Formula  Symmetry  System  Theory  Remark  Log10 of the vacancies per host atom needed to trap half of the N (100 °C)  Log10 of the vacancies per host atom needed to trap half of the N (400 °C)  Log10 of the vacancies per host atom needed to trap half of the N (800 °C)
HfB2  P6/mmm  N trapped at a vacancy of B  r²SCAN  not checked against measurements  -39.0  -21.9  -14.0